DFT results

r2SCAN run on Sc3InS (Pm-3m) finished: mean Bader charge on scandium atoms = 1.39 e, mean Bader charge on indium atoms = -1.96 e, mean Bader charge on sulfur atoms = -2.20 e
r2SCAN run on Sr2Rh5Ge4 (Fmmm, orthorhombic) finished: mean Bader charge on strontium atoms = 1.43 e, mean Bader charge on rhodium atoms = -0.67 e, mean Bader charge on germanium atoms = 0.12 e